Simulation summary

compound, symmetry, functional, result
tetragonal Ti5MoSb2, P-4m2, DFT (r2SCAN), bulk modulus B 140 GPa
orthorhombic Li3Mn2P2F, Imm2, DFT (r2SCAN), net magnetization 0.00 μB per atom